| formula | space group | theory | bulk modulus B_0 [GPa] |
|---|---|---|---|
| ordered HfGe0.5Si1.5 | C222_1 | r2SCAN | 137 |
| MnPt6Zn5 | Cmmm | r2SCAN | 193 |
| BaLa2ZnO5 | I4/mcm | r2SCAN | 118 |
| barium zinc niobate | P-3m1 | r2SCAN | 148 |
| Y3Al3Cr2O12 | Ia-3d | r2SCAN | 184 |
| Ga2SnTe | I-42d | r2SCAN | 44 |
| CrZr31N32 | Pm-3m | PBEsol | 266 |
| Ni2Te4I | C2 | r2SCAN+rVV10 | 34 |